[r2SCAN+U with independent particles and HSE06's gap, where absorption reaches 1 per μm] Sr2CeO4 (Pbam, No. 55), gap: HSE06, wavelength: 589, thickness: 500 (remark: by direct transitions alone, 0.10 eV above the indirect gap): photon energy at α = 1 × 10⁴ cm⁻¹ = 4.28 eV